| compound | space group | theory | result |
|---|---|---|---|
| ordered Mg0.8Hg0.2S | R-3m | r2SCAN | theoretical band gap 1.24 eV |
| intermetallic Y4CdAuZn2 | Pmm2 | PBEsol | cell volume per atom 22.7 A^3/atom |